First-principles data

formula, case, method, remark, result
"heavily molybdenum-doped ZnO (P63mc, 6.25% of the zinc replaced, 2.6×10²¹ dopant atoms/cm³)", "neutral dopants repeated periodically, r2SCAN lattice constants of the undoped host, site symmetry m (Cs), SOC neglected", HSE06 on r2SCAN geometries, not checked against measurements, calculated EC − EV of the undoped host 2.514 eV
P-site-doped AlP (F-43m) with 7.6×10²⁰ Si atoms per cm³ (3.12% of that sublattice), "regular array of uncharged dopant atoms, r2SCAN-optimized cell of the undoped host, site point group -43m, spin-orbit effects omitted", r²SCAN, not checked against measurements, calculated EC − EV of the undoped host 1.933 eV
ZnO (P63mc) with Ce on 2.78% of the Zn sites (1.2×10²¹ cm⁻³), "periodic array of neutral dopants, at the undoped r2SCAN lattice, site symmetry m, no spin-orbit coupling", r²SCAN, not checked against measurements, calculated EC − EV of the undoped host 1.232 eV
B-site-doped BP (F-43m) with 6.7×10²⁰ Mg atoms per cm³ (1.56% of that sublattice), "regularly spaced neutral dopants, constrained to the pristine r2SCAN cell, no SO coupling", HSE06 on r2SCAN geometries, not checked against measurements, calculated EC − EV of the undoped host 1.963 eV
"Sb-substituted α-Ga2O3 (R-3c) ([Sb] = 2.6×10²¹ cm⁻³, 6.25% of Ga sites)", "regularly spaced neutral dopants, constrained to the pristine r2SCAN cell, no SO coupling", HSE06 on r2SCAN geometries, not checked against measurements, calculated EC − EV of the undoped host 4.616 eV; calculated energy gap between the highest occupied and lowest unoccupied bands of the doped cell on the k-point mesh 2.373 eV
InSb (F-43m) with Ge on 1.56% of the Sb sites (2.3×10²⁰ cm⁻³), "periodic array of neutral dopants, at the undoped r2SCAN+rVV10 lattice, no spin-orbit coupling", r²SCAN, not checked against measurements, calculated EC − EV of the undoped host 0.112 eV
α-Ga2O3 (R-3c) with Ge on 3.12% of the Ga sites (1.3×10²¹ cm⁻³), "periodic array of neutral dopants, at the undoped r2SCAN lattice, no spin-orbit coupling", TASK on r2SCAN geometries, not checked against measurements, calculated EC − EV of the undoped host 4.579 eV
Sb-doped MgZnO2 (Pmc2₁) with 3.12% of the Mg sites replaced by Sb (6.6×10²⁰ cm⁻³), "ordered alloy, periodic dopants in charge state q = 0, undoped lattice parameters from r2SCAN, w/o SOC", LAK on r2SCAN geometries, not checked against measurements, calculated EC − EV of the undoped host 2.854 eV